| crystal | space group | method | remark | result |
|---|---|---|---|---|
| In2Te4S | No. 12 | r2SCAN0 | doubtful: it includes the strain energy of another functional's geometry | energy of mixing from In2Te5 and In2S5 in the C2/m structure 141.3 meV/atom |
| Mg4Pt4ZnIn3 intermetallic | No. 215 | SevenNet-l3i5 (machine-learned potential) | - | bulk modulus 79 GPa |